Computed values

BEEF-vdW on rev-vdW-DF2 geometries gives an ordered monolayer of the alkyne C12H5F17 (R-C≡CH → RCC* + ½ H2, R = 1H,1H,2H,2H-perfluorodecyl) on pristine (111) facet of Cu (2.6 molecules per nm², 1 per cell) (remark: this kind of calculation missed its lab check; such changes were mostly too negative) a work function shift ΔΦ on coating of -0.04 eV.